First-principles data

EAM (force field) gives FeCoPt6 (No. 225) a polycrystalline longitudinal elastic wave velocity vl of 4.478 km/s, a shear sound speed (polycrystalline) of 2.033 km/s and an elastic Debye temperature θD of 283.7 K.
HSE06 hybrid DFT gives ZrFeNi4 (No. 216) a density of electronic states g(E) within roughly 0.4 eV on either side of the Fermi level of 0.410 states/eV per atom, a spin polarization near the Fermi level of -13.32 % and a highest spin magnetic moment among all atomic sites of 3.465 μ_B.
HSE06 hybrid DFT predicts that Ti2V2W3 (R-3m) has a density of electronic states g(E) within roughly 0.2 eV on either side of the Fermi level of 0.992 states/eV per atom.
MN15-L predicts that Y3PtAg2 (No. 123) has a density of electronic states g(E) within roughly 0.4 eV on either side of the Fermi level of 0.835 states/eV per atom.
r2SCAN meta-GGA gives Ca-site Na (Na_Ca) in CaZrF6 (No. 67) (1 in 4) a unit-cell edge length a of 7.447 Å, a lattice parameter b of 10.63 Å, a c of 5.185 Å, an average bond length at the dopant site (6 nearest neighbors) of 2.371 Å and a relative change in volume per atom of 0.251 %.
HISS predicts that a Tl2Cu2GeTe4(110) slab (No. 42) (16.5 Å film) has a calculated smallest direct gap of 1.402 eV.
MS-B86bl predicts that Nb3Te (Pm-3n) has a density of electronic states g(E) within roughly 0.4 eV on either side of the Fermi level of 0.519 states/eV per atom.
DFT (PBEsol) predicts that UPO4Cl (No. 63) has a highest spin magnetic moment among all atomic sites of 1.641 μ_B.
HISS predicts that URuB4 (No. 65) has a density of electronic states g(E) within roughly 0.4 eV on either side of the Fermi level of 0.223 states/eV per atom.
PET-OMat-S (machine-learned potential) gives RuCoNi2 (No. 166) (remark: without LO-TO splitting) a highest Γ-point phonon frequency of 266 cm-1.
r2SCAN+D3(BJ) predicts that a 2H delafossite YCuO2(11-20) slab (7.0 Å film) has a VBM depth below vacuum of 4.08 eV.
HSE06 hybrid DFT gives LaMoN2 (No. 123) a mean atomic volume of 14.2 A^3/atom.
HISS predicts that a MgZn2S2Te(100) slab (No. 44) (10.0 Å film) has an electron affinity χ of 3.04 eV.
HSE06 hybrid DFT predicts that a neutral Nb-on-Se antisite (Nb_Se) (site 2 of 3) in a sheet of Nb2Mo3S7Se3 (30-atom cell) (remark: doubtful) has a work function Φ of 6.04 eV.
HSE06 hybrid DFT gives a (100)-cut slab of SrO2 (about 10 Å thick, with S for the outermost O) a VBM depth below vacuum of 5.95 eV.
HSE06 hybrid DFT predicts that the (110) surface of MgLa2N2 (I4/mmm) (10.6 Å film) (remark: doubtful: it includes the strain energy of another functional's geometry) has a surface energy of 0.68 J/m^2.